compound & symmetry & system & functional & surface energy [J/m²] \\
\hline
monoclinic Ga2 O9 Tb4 & P2$_{1}$/c & (0 0 1) face & DFT (r2SCAN) & 1.34 \\